Simulation summary

formula, symmetry, case, functional, remark, result, measured
SrSe (strontium monoselenide), "Fm-3m, No. 225", +1.2% shear strain between [001] and [110], DFT-LDA, -, average nearest-neighbour interatomic distance 3.067 Å; shortest Sr–neighbor distance in the first coordination shell 3.067 Å; longest Sr–neighbour distance in the first coordination sphere 3.067 Å, -
NiPt, I41/amd, -, EAM (force field), -, volume per atom 12.6 Å³ per atom, -
HfSnSe2S2, -, "sheet, +0.8% uniaxial strain in its plane, at right angles to a shortest lattice vector", DFT (PBE), -, cell length a 3.712 Å; lattice constant b 6.661 Å; average nearest-neighbour interatomic distance 2.585 Å; thickness between the outermost atoms 3.076 Å; shortest Hf–neighbor distance in the first coordination shell 2.492 Å; longest Hf–neighbour distance in the first coordination sphere 2.783 Å, -
ReSSe, "R3m, No. 160", -, PBE+D3(BJ), -, volume per atom 17.9 Å³ per atom, -
ordered Al0.75In0.25N, "Pm-3m, No. 221", -, DFT (PBEsol), -, ε(0) 45.0, -
NbP, I41md, +0.5% biaxial strain in the (100) plane, DFT (PBEsol), -, c 11.34 Å; volumetric mass density 6.583 g/cc; average nearest-neighbour interatomic distance 2.522 Å; shortest Nb–neighbor distance in the first coordination shell 2.520 Å; longest Nb–neighbour distance in the first coordination sphere 2.527 Å; ε_⊥ (normal to the (100) plane) -0.424 %, "unstrained NbP (I41md): density 6.504 g/cm³ (X-ray); unstrained NbP (β, I41md): a = 3.34, c = 11.408 Å"
TiSiC2, "P3m1, No. 156", -, DFT (PBEsol), -, volume per atom 11.5 Å³ per atom, -
CaHgFe4O8, R3m, -, DFT (PBEsol), -, calculated E_gap 0.00 eV, -
HgMnTe2, R3m, on the lattice of CdMnTe2, DFT (PBE), doubtful, DOS near E_F (about ±0.2 eV) 0.089 states/eV per atom; spin polarization P close to the Fermi level -8.36 %, -
PtPd3GeSi3, "Pm, No. 6", -, DFT (PBEsol), -, volume per atom 15.0 Å³ per atom, -
ordered LiTa0.5Nb0.5O3, "R3, No. 146", +2.4% shear strain between [0001] and [1-100], DFT (PBE), -, average nearest-neighbour interatomic distance 1.956 Å; shortest O–neighbor distance in the first coordination shell 1.898 Å; longest O–neighbour distance in the first coordination sphere 2.411 Å, -
LiCaHgAl, "F-43m, No. 216", -, SevenNet-l3i5 (machine-learned potential), -, Hill-averaged shear modulus G_H 6.32 GPa; Young's modulus (Voigt–Reuss–Hill average) 18.04 GPa; single-crystal elastic constant C11 48.65 GPa; single-crystal elastic constant C12 38.20 GPa; single-crystal elastic constant C44 7.18 GPa; Voigt-Reuss-Hill Poisson ratio ν_VRH 0.428, -
AuGeN, P63mc, -, MS2, doubtful: it includes the strain energy of another functional's geometry, formation enthalpy 0.32 eV/atom, -
ordered CdCl1.5Br0.5, "P3m1, No. 156", -, DFT-LDA, -, volume per atom 23.7 Å³ per atom, -
HfNiGe, F-43m, -, GW (G₀W₀@PBE), -, calculated minimum direct band gap 1.956 eV, -
Sr2NiNbO6, Fm-3m, -, PBE+U, -, cell length a 7.978 Å, -
Nb2MoN3, "P-6m2, No. 187", -, DFT-LDA, -, DOS near E_F (about ±0.4 eV) 0.373 states/eV per atom, -
GePbCSn, "Pmm2, No. 25", -, DFT (PBE), -, DOS near E_F (about ±0.2 eV) 0.374 states/eV per atom; average band velocity magnitude at E_F 6.088 10⁵ m/s, -
WO3, Pm-3m, -1.6% uniaxial strain along [001], DFT-LDA, -, E_strain 8.416 meV per atom; axial stress under uniaxial loading (tensile positive) -11.86 GPa, -
Li2BiNbO6, "Amm2, No. 38", -, LAK, doubtful, conduction-band effective mass 0.70 mₑ, -
Si6C5Ge, P3m1, -, rev-vdW-DF2, -, volume per atom 12.4 Å³ per atom, -
CuCr2O4, Fd-3m, -, rSCAN, -, net magnetic moment μ 0.71 Bohr magnetons per atom, CuCr2O4 (spinel): saturation moment per atom 0.0729 μB
BaPbZr2O6, "Amm2, No. 38", at 12 GPa, r2SCAN meta-GGA, -, conduction-band effective mass 0.61 mₑ, -
ScAl2BN4, P3m1, -, PET-MAD-S 1.6 (machine-learned potential), -, volume per atom 10.4 Å³ per atom, -